At the PBEsol + Boltzmann transport level, orthorhombic NbIr (space group No. 51) (remark: the same calculation in r2SCAN missed its lab check; the lattice has imaginary phonons at 295 K in one or more functionals; the mean free path is too short for Boltzmann transport to be reliable) shows a ρph along the a axis at 673 K of 100 μΩ·cm, an electron-phonon resistivity at 673 K along [010] of 62.9 μΩ·cm, a c-axis phonon-limited resistivity at 673 K of 56.0 μΩ·cm and a phonon-limited electrical resistivity at 673 K, averaged over directions of 68.6 μΩ·cm. At the r²SCAN + spin-orbit coupling + Boltzmann transport level, orthorhombic NbPd2 (space group No. 71) (remark: the same calculation in r2SCAN missed its lab check) shows a ρph along the a axis at 673 K of 24.1 μΩ·cm, an electron-phonon resistivity at 673 K along [010] of 25.5 μΩ·cm, a c-axis phonon-limited resistivity at 673 K of 50.5 μΩ·cm and a phonon-limited electrical resistivity at 673 K, averaged over directions of 29.8 μΩ·cm. At the r²SCAN + Boltzmann transport level, tetragonal YPd2Si2 (space group No. 139) (remark: this method missed its lab check) shows a ρph along the a axis at 673 K of 49.8 μΩ·cm, a c-axis phonon-limited resistivity at 673 K of 21.4 μΩ·cm and a phonon-limited electrical resistivity at 673 K, averaged over directions of 34.5 μΩ·cm. At the PBEsol + Boltzmann transport level, γ-TiCu (space group P4/nmm) (remark: the same calculation in r2SCAN missed its lab check) shows a ρph along the a axis at 673 K of 36.3 μΩ·cm, a c-axis phonon-limited resistivity at 673 K of 48.8 μΩ·cm and a phonon-limited electrical resistivity at 673 K, averaged over directions of 39.7 μΩ·cm. At the r²SCAN + Boltzmann transport level, Pt2CdZn (space group P4/mmm) (remark: this method missed its lab check) shows a ρph along the a axis at 673 K of 8.92 μΩ·cm, a c-axis phonon-limited resistivity at 673 K of 6.21 μΩ·cm and a phonon-limited electrical resistivity at 673 K, averaged over directions of 7.79 μΩ·cm. At the r²SCAN + Boltzmann transport level, Ni2In3 (space group P-3m1) (remark: this method missed its lab check) shows a ρph along the a axis at 673 K of 14.9 μΩ·cm, a c-axis phonon-limited resistivity at 673 K of 21.9 μΩ·cm and a phonon-limited electrical resistivity at 673 K, averaged over directions of 16.7 μΩ·cm. At the PBEsol + Boltzmann transport level, tetragonal Os2Al3 (space group No. 139) (remark: the same calculation in r2SCAN missed its lab check) shows a ρph along the a axis at 673 K of 26.0 μΩ·cm, a c-axis phonon-limited resistivity at 673 K of 109 μΩ·cm and a phonon-limited electrical resistivity at 673 K, averaged over directions of 34.8 μΩ·cm. At the r²SCAN + spin-orbit coupling + Boltzmann transport level, NiAs-type IrSn (space group P63/mmc) (remark: the same calculation in r2SCAN missed its lab check) shows a ρph along the a axis at 673 K of 23.0 μΩ·cm, a c-axis phonon-limited resistivity at 673 K of 51.6 μΩ·cm and a phonon-limited electrical resistivity at 673 K, averaged over directions of 28.3 μΩ·cm.